r²SCAN-D4//ωB97X-D3(BJ) run on the gas-phase dissociation Pt(OH)(Me-amd) → Pt(OH) + Me-amd, Me-amd: N,N'-dimethylacetamidinato (remark: not checked against measurements) finished: BDE(0 K) = 3.83 eV
PBEsol ΔSCF on r²SCAN+rVV10 geometries run on hydroxylated anatase TiO2(001), with 4.7 terminal OH per nm², C atom (in C6H18N3O3Ti; bonded to 3 H and N; one of 5 alike) of the adsorbed product of the step O-Ti(NMe2)3* + O3 → O-Ti(NMe2)2(NMeCH2-OOOH)* (earlier: Ti(NMe2)4 binds at O-H and loses NMe2 as HNMe2), coverage 0.78 per nm² (remark: not checked against measurements; the real surface's full reconstruction is left out; the product may have lower forms) finished: C 1s core-level shift referenced to C with 3 H neighbours and one N neighbour in Ti(NMe2)4 vapour, averaged over 8 such atoms = 0.12 eV